Calculated properties

Formula, Space group, Case, Functional, Remark, Result
4H-SiC, -, "carbon divacancy, both on k sites of C, spin moment 0 μB in charge state 0 and 1 μB in charge state -1", DFT-HSE06, such energies were too low in their lab check, "vertical transition energy for radiative electron capture, initial charge state 0 0.34 eV; vertical photoionization energy for electron emission from charge state -1 1.24 eV; Eem^vert (h⁺ capture, initial q = -1) 1.90 eV; vertical excitation energy from the VBM to the defect level, initial charge state 0 2.80 eV"
MoO(NH3)Cl(ad) → MoO(HCl)(NH2)(ad) step on the Mo/N termination of β-Mo2N(001), -, -, r2SCAN+rVV10//rev-vdW-DF2, "the same calculation in rev-vdW-DF2 missed its lab check; only an estimate, as no saddle converged", activation energy (Ea) relative to the adsorbed reactant state 2.85 eV
rutile SnO2, "P42/mnm, No. 136", "substitutional nitrogen on the oxygen site, charge 0, spin 1/2, about C2v symmetry, nucleus: N with 3 Sn at 2.10 to 2.11 Å, part of the defect and with the most spin", r2SCAN on HSE06 geometries, in a test radical the isotropic part was over 25% off the all-electron value, ¹⁴N Fermi contact hyperfine constant 59.0 MHz; axial part b of the ¹⁴N hyperfine interaction (A∥ = a_iso + 2b) 41.4 MHz
amorphous HfO2 surface with OH at an areal density of 6.7 nm⁻², -, "C atom (bonded to 3 F and C; C-F 1.33 to 1.38 Å, C-C 1.51 Å) of intact adsorbed hexafluoroacetylacetone (enol), 0.84 nm⁻² coverage", r2SCAN+rVV10, "one small patch, and a learned potential made the glass; at best metastable, as a reacted form is lower; a bond of the surface opens", vertical offset Δz from the highest non-H atom of the pre-adsorption surface 0.8 Å
clean monoclinic ZrO2(-111), -, "ordered monolayer of the thiol C6H6S (R-SH → RS* + H*, R = phenyl, H* on a surface anion), surface density 4.51 molecules per nm², 2 in each cell", BEEF-vdW on rev-vdW-DF2 geometries, "not checked against measurements; protons moved, so the layer isn't quite the equation's product", monolayer formation energy per molecule from the uncoated substrate and the vapor (negative values favorable) -0.78 eV
the gas-phase dissociative electron attachment e⁻ + Ta(O)H → TaH + O⁻, -, -, CCSD(T)//ωB97X-D3(BJ), "not checked against measurements; includes a large, rough spin-orbit shift; a ground state's spin is unsure", 0 K thermochemical threshold energy 6.60 eV
gaseous Ru(CO)(PH3), -, name: carbonyl(phosphine)ruthenium, ωB97M-V//ωB97X-D3(BJ), "not checked against measurements; unsure, as CCSD(T) disagrees; a ground state's spin is unsure", E(neutral) − E(anion) with both at the neutral equilibrium geometry 0.72 eV; EA_ad 0.81 eV
β-Si3N4(0001) slab terminated by 6.0 NH2 and 6.0 NH per square nanometer of surface, -, "C atom (in C9H24HfN3; bonded to 3 H and N; C-N 1.45 Å) of the adsorbed product of the step N-H* + Hf(NEtMe)4 → N-Hf(NEtMe)3* + HNEtMe, 0.67 nm⁻² coverage", r2SCAN+rVV10, the product may have lower forms, smallest bonded C–H distance 1.09 Å; longest C-H bond distance 1.10 Å; vertical offset Δz from the highest non-H atom of the pre-adsorption surface 2.9 Å
the reaction Al(C2H5)2Cl* → Al(C2H5)Cl* + C2H5* on Al-terminated RuAl(100), -, -, harmonic transition-state theory on RPBE//rev-vdW-DF2, the saddle has no imaginary mode on a rigid slab, "log₁₀ of the forward rate constant kf (s⁻¹) at 200 °C 7.8; log₁₀ of the forward rate constant kf (s⁻¹) at 300 °C 8.7; log₁₀ of the forward rate constant kf (s⁻¹) at 400 °C 9.4; log10 kb (s⁻¹ per site, unit coverages) at 300 °C 8.6; log10 of the probability of reaction per surface impingement from the gas at 300 °C -4.0"
low-density amorphous structure of InGaZnO4 at 4.75 grams per cubic centimetre, -, "O atom (bonded to 2 In and 2 Ga; 3.50 Å from the defect) at an O vacancy (charge +2; the missing O was bonded to 3 In; nearest metals In at 2.3 Å, In at 2.5 Å, In at 2.7 Å, Ga at 3.2 Å and Ga at 3.6 Å)", LAK on r2SCAN geometries, such values missed their lab check; a learned potential made the glass, C_Q(¹⁷O) 3.12 MHz
the aqueous cleavage of the Si-O bond of Si(OH)2F-OSi(OH)3 (a cluster model of SiO2) by H2F3⁻, -, "3 further explicit waters, etchant at 1 mol/L, associative path", ωB97M-V/SMD//B3LYP-D4, this method missed its lab check; the change with temperature is unreliable, "activation free energy at 80 °C (largest rise from the reactants or any earlier minimum) 32.9 kJ mol⁻¹; log10 k (Eyring, per bond, k in s⁻¹, 80 °C, 1 M etchant) 8.0"
gas-phase addition of HCl to MoOF4 to form Mo(OH)ClF4, -, -, ωB97M-V//ωB97X-D3(BJ), not checked against measurements, 298 K reaction enthalpy 67.8 kJ mol⁻¹; Gibbs free energy of the products relative to the reactants at 100 °C and 1 bar 115.9 kJ mol⁻¹; Gibbs free energy of the products relative to the reactants at 200 °C and 1 bar 128.8 kJ mol⁻¹; Gibbs free energy of the products relative to the reactants at 300 °C and 1 bar 141.6 kJ mol⁻¹; Gibbs free energy of the products relative to the reactants at 400 °C and 1 bar 154.3 kJ mol⁻¹